DFT-r2SCAN gives NiAs-type CrSb (P63/mmc) a magnetization M of 1.54 μB per atom. r²SCAN+rVV10 predicts that Hg2CrO4 (C2/c) has a mean distance d_avg of the 4 nearest atoms from the Cr site of 1.665 Å.